At the r2SCAN level, Bi3O5 (C2/m) shows a bulk modulus of 63 GPa.
At the r2SCAN level, AgCaP (Pnma) shows a minimum Ag–P interatomic distance of 2.66 Å and a minimum Ca–P interatomic distance of 2.93 Å.
According to r²SCAN+rVV10, Br4Hg2Rb (P1) has a mean net atomic charge of Rb from Bader analysis of 0.86 e, a mean net atomic charge of Hg from Bader analysis of 0.56 e and a mean net atomic charge of Br from Bader analysis of -0.50 e.
At the r2SCAN level, S8Sr3V2 (R-3m) shows a splitting of the top two valence bands of 0.18 eV.
According to r²SCAN+U, CaMnO2 (R-3m) has an average electron effective mass of 0.38 m_e.
According to r2SCAN, AgAl3Sr2Zn4 (P-4m2) has a volume per atom of 21.0 Å³ per atom.
According to r2SCAN, IrNTi3 (Cmcm) has a bare Drude plasma energy of 2.71 eV, a minimum Drude plasma frequency over polarization directions of 2.06 eV, a lowest volume plasmon energy E_p of 14.77 eV, a solar absorptance α_s (opaque) of 44 %, a daylight transmittance of a 10 nm film of 22 % and a hyperbolic window width of 0.00 eV.
At the r2SCAN level, Au2CaP4 (Fddd) shows an interband ε_2 at 3 eV of 10 and an interband ε_2 at 5 eV of 12.